Compound; Space group; System; Method; Remark; Result
Cs2Sr2PAs; P4mm; -; HISS; -; "theoretical widest gap near the Fermi level 1.977 eV; theoretical gap between filled and empty levels 1.977 eV"
Nb3W4Mo(110); No. 99; 6.7 Å thin film; HSEsol; -; density of states within about 0.2 eV of the Fermi level 0.797 states/eV per atom
Fe2CoPdNi2(100); No. 12; 7.5 Å thin film; GGA-PBEsol; -; work function 4.39 eV
GeSiC; Cm; (010) surface, 5.0 Å film; HSE; -; theoretical band gap 0.00 eV
Co2PdNi2(110); No. 139; 7.2 Å thin film; r²SCAN; -; net moment 1.18 μB per atom
MgCr6P4; P-6m2; neutral Cr vacancy (4-fold site), 33-atom cell, from the pure elements; r²SCAN; doubtful: it relaxed to a cell whose proportions differ from the given one's by over 8%; defect formation energy 0.19 eV
ScTi3; -; slab cut parallel to the (001) plane, ~9 Å thick ({0001} of the parent hexagonal lattice); GGA-PBEsol; -; "lattice constant a 5.994 Å; lattice constant b 10.35 Å; mean distance to the nearest neighbour 2.725 Å; height between the outermost atoms 7.649 Å"
Ga3AlN2P2; No. 38; -; optB88-vdW; -; theoretical gap between filled and empty levels 0.000 eV
Ru6Pt(11-20); No. 166; 6.7 Å thin film; r²SCAN; -; density of states within about 0.2 eV of the Fermi level 1.218 states/eV per atom
TaTi2SiC4(11-20); No. 156; 8.2 Å thin film; r²SCAN; -; work function 3.55 eV
Mg3Au2In; P4/mmm; (101) surface, 6.3 Å film; HSE03+SOC; -; density of states within about 0.2 eV of the Fermi level 0.422 states/eV per atom
AgInP2Se6; No. 163; atomically thin sheet, 4-layer; HSE06+D3; -; cleavage energy 0.23 J/m²
PtPb2; No. 140; bismuth-for-lead substitution, 1 of 16 replaced; r²SCAN; -; "lattice constant a 7.013 Å; lattice constant c 5.829 Å; mean distance from the doped site to its 15 nearest neighbours 3.445 Å; change in volume per atom 0.171 %"
WAl(111); No. 227; 10.8 Å thin film; HSE03; -; theoretical band gap 0.00 eV
La2Au4Zn2AlGa; No. 21; -; HSE; -; volume 21.2 Å³ per atom
Ag3Sn(100); No. 139; 6.3 Å thin film; HSE; doubtful: it includes the strain energy of another functional's geometry; surface energy 0.76 J/m²